DFT results

CCSD(T)//ωB97X-D3(BJ) run on gaseous H3PO4, name: phosphoric acid (remark: not checked against measurements; the ion is at best metastable) finished: EA_adiab = 0.05 eV, negative-ion vertical detachment energy = 0.56 eV
ωB97X-D3(BJ) run on gas-phase reaction HfCl4 + cyclo[NHSiH2NHSiH2] → Hf(NHSiH2NHSiH2Cl)Cl3, second reactant: a molecular model of a silazane ring of two Si; surface modeled: silicon nitride (remark: the new group bends back onto the metal, which a surface may not allow; a structure keeps a stray imaginary mode) finished: ΔS_r(T = 298 K, P = 1 bar) = -157.4 J/(mol K), zero-point energy correction to the reaction enthalpy = 8.3 kJ mol⁻¹
optB88-vdW//r²SCAN+rVV10 run on amorphous Ta2O5 with 4.7 OH per nm², reaction O-H* + Ru(EtCp)2 → O-Ru(EtCp)* + EtCpH (Ru(EtCp)2 = bis(ethylcyclopentadienyl)ruthenium) at a full inhibitor layer of trimethoxy(propyl)silane (bound by Si(nPr)(OMe)3 + H* → SiC5H13O2* + CH4O; 1.6 per nm²), 1.27 nm² cell (remark: not checked against measurements; one patch of a glass that a learned potential made; the slab has a lower form) finished: energy change of reaction from isolated reactants to adsorbed products = 0.45 eV
DFT (r2SCAN) run on polar orthorhombic HfO2 (space group 29) with cation-site Yb at 18.8% and compensating O vacancies on 4.69% of the O sublattice, fully relaxed, one Hf26Yb6O61 special quasirandom structure (SQS), single-domain, x_1 along the long axis and x_3 along P, with P referenced to fluorite (remark: not checked against measurements; the polar phase is strongly distorted; a more distorted form of the stress-free polar phase is lower) finished: elastic constant C11 = 332 GPa, elastic constant C22 = 409 GPa, elastic constant C33 = 400 GPa, elastic constant C23 = 134 GPa, elastic constant C13 = 103 GPa, elastic constant C12 = 132 GPa
DFT (r2SCAN) run on (22-41) twin interface in WC with the WC-type structure (remark: not checked against measurements) finished: W_sep = 4.48 J m⁻²
DFT (r2SCAN) run on amorphous 1:3:2 indium-gallium-zinc oxide, O atom (bonded to 2 In, 1 Ga and 1 Zn; 3.69 Å from the defect) at interstitial H (charge -1; as a hydroxyl; nearest metals Zn at 2.6 Å, Ga at 2.6 Å, Ga at 2.7 Å, In at 3.3 Å and In at 3.3 Å) (remark: such values missed their lab check; a learned potential made the glass; metals trap two of the electrons, and in HSE06 such forms are almost never as stable as charge +1) finished: ¹⁷O NMR quadrupolar coupling parameter C_Q = 3.30 MHz, quadrupole asymmetry parameter η = 0.49
PBE0-D3(BJ)//ωB97X-D3(BJ) run on gas-phase ion-pair formation e⁻ + GeCl3(OtBu) → GeCl3⁻ + OtBu⁺ (rearranged) + e⁻ (remark: not checked against measurements) finished: reaction threshold energy from thermochemistry at 0 K = 5.66 eV
hybrid DFT (HSE06) run on interstitial H in amorphous Ga-Zn oxide (Ga:Zn = 1:1), 162-atom sample no. 2 (remark: a learned potential made the glass; not checked against measurements; the RPA puts such levels lower in energy; corrected for the glass's own relaxation) finished: energy below the CB edge at which the formation energies of the most stable +1 site and the most stable -1 site cross (hydride only for charge -1) = -0.10 eV, (+1/-1) charge transition level below the conduction band minimum, between the most stable site of each charge state = -0.06 eV
HSE06 on r²SCAN geometries run on low-density a-InGaZnO4 model with ρ = 5.24 g·cm⁻³, O atom (neighbours Ga at 1.94 Å (which has 5 O), Zn at 1.95 Å (4 O), In at 2.21 Å (5 O), In at 2.33 Å (4 O); 4.62 Å from the defect) at an O vacancy holding two H (charge +1; as one H on metal and a hydroxyl; the missing O was bonded to 1 In, 1 Ga and 1 Zn; nearest metals Ga at 1.7 Å, Zn at 2.0 Å, Zn at 2.9 Å, In at 3.0 Å and In at 3.6 Å) (remark: not checked against measurements; a learned potential made the glass) finished: isotropic ¹⁷O hyperfine constant a_iso = -68.2 MHz, ¹⁷O hyperfine principal value (smallest in magnitude) = -58.7 MHz, ¹⁷O hyperfine tensor eigenvalue of second-largest magnitude = -58.8 MHz, largest-magnitude principal value of the ¹⁷O hyperfine tensor = -87.1 MHz
rev-vdW-DF2 run on the reaction TiCpCl3* + H* → TiCpCl2* + HCl* on Si-terminated C54-TiSi2(111) (remark: this method missed its lab check; only an estimate, as no saddle converged) finished: activation energy relative to the separately adsorbed reactants = 0.96 eV
DFT (r2SCAN) run on ferroelectric lithium niobate in R3c, substitutional hafnium on the lithium site (remark: the spin is unsure) finished: unpaired electron count at charge +3 = 0.0, unpaired electron count at charge +2 = 1
ωB97M-V//ωB97X-D3(BJ) run on gas-phase dissociation SbH2(NEtMe)⁺ → SbH2⁺ + NEtMe (remark: not checked against measurements; the ion is at best metastable) finished: reaction energy for dissociation at 0 K = 3.12 eV
rev-vdW-DF2//r²SCAN+rVV10 run on initially bare RuAl(110), after adsorbing 12.0 Cl per nm², 1.00 nm² cell (remark: a rebuilt layer, which a real surface needn't reach; r2SCAN+rVV10 missed its lab check on level shifts; r2SCAN+rVV10's magnetism here may be an artefact) finished: WF = 6.72 eV, modification-induced work function change, ΔΦ = 1.79 eV
DLPNO-CCSD(T)/CBS//B3LYP-D4 plus ωB97M-V/SMD solvation run on Ge–Si bond cleavage in Ge(OH)3-SiH3 (a cluster model of SiGe) by F⁻ in aqueous solution, plus 3 explicit H2O, etchant conc. 1 M, proceeding associatively (remark: this method missed its lab check) finished: product-complex free energy at 25 °C, referenced to the free reactants = 8.0 kJ mol⁻¹
PBEsol on r²SCAN geometries run on copper dialuminide in I4/mcm, substitutional cobalt on the aluminum site (remark: not checked against measurements) finished: defect formation energy of dissolved Co, chemical potentials fixed by bulk Co and bulk Al = 0.76 eV
r²SCAN-D4/SMD//B3LYP-D4 run on acid hydrolysis of the Si–O bond in the SiO2 cluster model Si(OH)3-OSiF3 by aqueous H3O⁺, plus 3 explicit H2O, etchant conc. 1 M, proceeding associatively (remark: this method missed its lab check; probably too high, as the hydronium must stay beside the bond) finished: activation free energy at 25 °C (largest rise from the reactants or any earlier minimum) = 75.1 kJ mol⁻¹, base-10 logarithm of the per-bond Eyring rate in s⁻¹ at 25 °C and an etchant concentration of 1 mol L⁻¹ = -0.4
DFT (r2SCAN) run on amorphous 1:2:1 indium-gallium-zinc oxide, Zn atom (bonded to 4 O at 1.89 to 2.01 Å), defect-free, melt-quenched sample 2 (remark: such values missed their lab check; a learned potential made the glass) finished: ⁶⁷Zn quadrupolar coupling constant C_Q = 28.9 MHz, quadrupole asymmetry parameter η = 0.55
r²SCAN+rVV10//rev-vdW-DF2 run on MoOF3* → MoOF2* + F* on Mo(110) precovered with 10.7 O/nm², slab area 1.12 × 10⁻¹⁴ cm² per cell (remark: the same calculation in rev-vdW-DF2 missed its lab check on clean surfaces' barriers; the layer rearranges into a higher form than its reference, and a lower one may exist; an adsorbed state may be short-lived; the layer has a lower arrangement that the search missed) finished: activation energy of the reverse reaction from the separately adsorbed products = 1.03 eV
HSE06 on r²SCAN geometries run on amorphous In-Zn oxide (In:Zn = 1:5), O atom (bonded to 1 In and 3 Zn at 1.94 to 2.26 Å), defect-free, quenched sample 2 (remark: such values missed their lab check; a learned potential made the glass; the sign means little, as η is near 1) finished: ¹⁷O NMR quadrupolar coupling parameter C_Q = 2.61 MHz
HSE06 (partly with r²SCAN force constants) + T-matrix and Boltzmann transport run on β-silicon carbide, substitutional hafnium on the silicon site, neutral defects, 1 × 10²⁰ cm⁻³, 300 K, RTA (remark: the same calculation in r2SCAN missed its lab check; from a small supercell, whose images affect the defect strongly) finished: frequency at which the cumulative κ_L reaches 50% of its total = 6.4 THz, phonon mean free path at 50% cumulative thermal conductivity = 76 nm
LAK on r²SCAN geometries run on amorphous 5:1:6 indium-gallium-zinc oxide, O atom (bonded to 2 In and 2 Zn; 3.66 Å from the defect) at interstitial H (charge -1; as H on metal; nearest metals In at 1.9 Å, Zn at 1.9 Å, Zn at 3.0 Å, In at 3.1 Å and In at 3.3 Å) (remark: such values missed their lab check; a learned potential made the glass; usually not the lowest form at this charge) finished: ¹⁷O NMR quadrupolar coupling parameter C_Q = 2.36 MHz
PBEsol on r²SCAN geometries run on an extra Ru atom in amorphous AlN, charge +1, mean over cells (remark: not checked against measurements; a learned potential made the glass) finished: energy barrier to migrate 10 Å from the most stable site = 3.08 eV
harmonic transition-state theory on optB88-vdW//rev-vdW-DF2 run on elementary step CH2C* + O* → CHC* + OH* on Ir(211) (remark: the same calculation in rev-vdW-DF2 missed its lab check on barriers; a lower path, on which other bonds change too, may exist) finished: base-10 logarithm of the per-site forward rate constant in s⁻¹ at 200 °C and unit coverages = -3.9, base-10 logarithm of the per-site forward rate constant in s⁻¹ at 300 °C and unit coverages = -0.9, base-10 logarithm of the per-site forward rate constant in s⁻¹ at 400 °C and unit coverages = 1.2, log10(k_rev/s⁻¹) at 300 °C, per site at unit coverages = -3.1
PBE0-D3(BJ)//ωB97X-D3(BJ) run on SiFI + Br⁺ + 2e⁻ channel in the electron ionization of gas-phase SiFBrI (remark: not checked against measurements) finished: reaction threshold energy from thermochemistry at 0 K = 14.09 eV
HSE06 ΔSCF run on amorphous Al2O3 on amorphous In3GaZn2O8, O atom (bonded to 2 Al at 1.72 to 1.93 Å and 1 In at 2.11 Å; 2.4 Å from the defect's centre; 0.9 Å into the amorphous Al2O3 from the interface) at an O vacancy (charge +2; 0.1 Å into the amorphous In3GaZn2O8 from the interface) in a stack (remark: atoms' shifts narrowly missed their lab check; one small model of the interface; includes a wider rearrangement of the stack; atoms move off their sites) finished: O 1s core-level shift (CLS) referenced to the same atom in the defect-free cell = 0.84 eV
PBEsol on r²SCAN+rVV10 geometries run on substrate-free ultrathin film of anatase-type TiO2 (parent space group I41/amd, (001) orientation, 6 cation layers), 2×2 slab, coverage of 1 NH3 per 57 Å² on each face (remark: not checked against measurements) finished: E_surf (mean of both faces, relative to the crystal and free NH3 at 0 K) = 0.76 J m⁻², mean NH3 uptake energy per molecule, relative to the adsorbate-free film (negative if downhill) = -1.205 eV
hybrid DFT (HSE06) run on Mg3Au in P-3c1, r2SCAN-relaxed structure finished: average Fermi velocity = 10.6 ×10⁵ m/s
hybrid DFT (HSE06) run on alpha-Al2O3 in R-3c, interstitial Ru, net spin 1 μB at charge +1 and 2 μB at charge 0 (remark: the spin is unsure; such values missed their lab check) finished: reorganisation energy λ for q = +1, starting at the q = 0 equilibrium geometry = 1.61 eV, HR factor, q = +1, starting at the q = 0 geometry = 22, ħω_eff, charge state q = +1, along the +1/0 configuration coordinate = 66 meV, reorganisation energy λ for q = 0, starting at the q = +1 equilibrium geometry = 1.65 eV, HR factor, q = 0, starting at the q = +1 geometry = 24, ħω_eff, charge state q = 0, along the +1/0 configuration coordinate = 62 meV
HSE06 on r²SCAN+rVV10 geometries run on Ta-doped 2H-WS2 (P63/mmc, 12.5% of W sites substituted, 2.3×10²¹ cm⁻³), bulk layered compound, periodic impurities in the neutral charge state, lattice vectors from r2SCAN+rVV10 before doping, SOC off (remark: not checked against measurements) finished: Fermi level penetration into the valence band (rigid bands of the pure host, same hole density) = 0.745 eV, Fermi-level DOS of the undoped crystal in the rigid-band approximation (RBA) at the same hole density p = 9.6e+21 per eV per cm³
r²SCAN + defect scattering theory run on AuAl in P21/m, aluminum-on-gold antisite defect, 2e Au site with nearest neighbour Al at 2.61 Å (β = 92°) (remark: not checked against measurements) finished: Δρ_0,avg/c in the dilute limit = 7.73 μΩ cm per at.%, a-axis residual resistivity per atomic percent in the dilute limit = 11.3 μΩ cm per at.%, dilute-limit defect resistivity per at.% for current along b = 7.68 μΩ cm per at.%, c-axis residual resistivity per atomic percent in the dilute limit = 4.25 μΩ cm per at.%
HSE06 on r²SCAN geometries run on non-crystalline Ga-Zn oxide of metal composition Ga:Zn = 5:1, Zn atom (neighbours O at 1.89, 1.92 and 1.97 Å; nearest metal Ga at 2.91 Å; 2.0 Å from the defect) at an O vacancy holding one H (charge 0; as H on metal; the missing O was bonded to 2 Ga and 1 Zn; nearest metals Ga at 1.8 Å, Zn at 2.0 Å, Ga at 2.2 Å, Ga at 2.6 Å and Ga at 2.8 Å) (remark: not checked against measurements; a learned potential made the glass; the isotropic part lacks core polarization; this form is never the stable one in HSE06) finished: A_iso(⁶⁷Zn) = 135 MHz, ⁶⁷Zn hyperfine coupling A_xx (smallest-magnitude principal value) = 127 MHz, principal ⁶⁷Zn hyperfine coupling constant of intermediate magnitude = 128 MHz, principal ⁶⁷Zn hyperfine coupling constant of largest magnitude = 149 MHz
DFT (r2SCAN) run on monoclinic ZrO2 in P21/c, Hf on Zr's site next to interstitial H, charge -1, C1 symmetry, local vibrational mode: the 2nd highest of 3 finished: change in harmonic wavenumber upon deuteration at the defect's H site = -380.9 cm-1, harmonic isotopic frequency ratio ω_H/ω_D (D substituted for the H atom of the defect) = 1.392